Calculated properties

Nb5Ta2 (I4/mmm), neutral Ta vacancy (VTa), 35-atom supercell, Nb-rich conditions by r2SCAN+SOC => defect formation energy 3.02 eV
In2Ni9Sb (P4/mmm), neutral In vacancy (VIn), supercell of 48 atoms by r2SCAN => density of states within about 0.4 eV of the Fermi level 0.753 states/eV per atom, spin polarisation near the Fermi level -37.52 %, net spin moment of the cell 8.15 μB, largest spin moment on one atom 0.560 μB
Cs2F6Hg (Fm-3m), neutral F vacancy (VF), 36-atom cell, μi = μi(pure element) by PET-MAD-S 1.6 (machine-learned potential) => defect formation energy 0.69 eV
CuGaGe (F-43m), Al replacing Ga (AlGa), substitution level 1/8 by r2SCAN+rVV10 => density of states within about 0.4 eV of the Fermi level 0.306 states/eV per atom